Simulation summary

formula; case; functional; remark; result
(La, Al) co-substituted perovskite SrTiO3 (1 La on Sr sites and 1 Al on Ti sites per 4 formula units); lowest arrangement found, (001) film at +1% biaxial strain, space group P1, pseudocubic axes a ≤ b; LDA; "not checked against measurements; for one orientation of the dopants; omits the quantum motion that keeps real SrTiO3 non-polar; includes local shifts around the defects"; "mean polar displacement Δ_Ti along a 0.019 Å; mean polar displacement Δ_Ti along b 0.005 Å; mean Ti polar displacement ⟨u_c⟩ 0.007 Å"
Sr3Ti2O7 in the Ruddlesden-Popper structure with 1 substitutional Ca on the Sr sublattice per 2-formula-unit cell; stress-free, space group P1, the ideal Ruddlesden-Popper cell's axes a ≤ b; r2SCAN+rVV10; "not checked against measurements; includes local shifts around the defects"; "mean polar displacement Δ_Ti along a 0.001 Å; mean polar displacement Δ_Ti along b 0.027 Å; mean Ti polar displacement ⟨u_c⟩ 0.004 Å"
rutile-phase TiO2 containing 2 Ga in place of Ti and 1 vacant O site per 8 formula units; lowest arrangement found, stress-free, space group P1, the ideal rutile cell's axes a ≤ b; r2SCAN+rVV10; "not checked against measurements; functionals disagree on whether it's polar; undoped rutile TiO2 comes out much too soft; includes local shifts around the defects"; "mean polar displacement Δ_Ti along a 0.061 Å; mean polar displacement Δ_Ti along b 0.058 Å; mean Ti polar displacement ⟨u_c⟩ 0.068 Å"
anatase cell of 12 TiO2 units in which strontium replaces 1 of the titanium atoms and 1 oxygen atom is missing; lowest arrangement found, stress-free, space group P1, the ideal anatase cell's axes a ≤ b; LDA; "not checked against measurements; the anatase cell is partly reconstructed; includes local shifts around the defects"; "mean polar displacement Δ_Ti along a 0.051 Å; mean polar displacement Δ_Ti along b 0.004 Å; mean Ti polar displacement ⟨u_c⟩ 0.039 Å; ionic polarisation (point-charge model, formal valences) 13.6 μC/cm2"